Compound, System, Method, dTS(H–O) of the bond formed in the reaction [Å], dTS(S–Hf) of the bond formed in the reaction [Å], S–H separation at the saddle point for the bond that breaks [Å], Minimum possible magnitude of the transition state's imaginary frequency [cm^-1]
surface-hydroxylated (-111)-oriented monoclinic HfO2 carrying 2.3 terminally bound and 2.3 bridged OH per nm², "reaction BuSH → SBu* + H* (by S-H scission; BuSH = butanethiol), A = 1.31 nm² per cell", r2SCAN+rVV10, 1.28, 2.75, 1.58, 470